Computed values

At the ωB97X-D3(BJ) level, gaseous Pt(CO)2(PF3)⁻ (doublet, anion of: dicarbonyl(trifluorophosphine)platinum) shows a Hirshfeld partial charge on platinum of -0.09 e, a net charge on each carbonyl ligand from Hirshfeld population analysis of -0.30 e, a Hirshfeld partial charge on PF₃ of -0.31 e, a Hirshfeld spin density on Pt of 0.22, a spin population per CO ligand (Hirshfeld) of 0.29 and a Hirshfeld spin population on the trifluorophosphine ligand of 0.21. At the ωB97X-D3(BJ) level, gaseous PtH (name: platinum monohydride) shows a Hirshfeld partial charge on platinum of 0.06 e, a Hirshfeld partial charge on hydrogen of -0.06 e, a Hirshfeld spin density on Pt of 0.97 and a Hirshfeld spin density on H of 0.03. At the ωB97X-D3(BJ) level, gaseous Pt(CO)3(PH3) (name: tricarbonyl(phosphine)platinum) shows a Hirshfeld partial charge on platinum of 0.12 e, a net charge on each carbonyl ligand from Hirshfeld population analysis of -0.08 e and a Hirshfeld fragment charge q(phosphine) of 0.12 e. At the ωB97X-D3(BJ) level, gaseous Pt(OAc)2 (name: bis(acetato)platinum) shows a Hirshfeld partial charge on platinum of 0.35 e and a Hirshfeld charge on each acetato ligand of -0.17 e.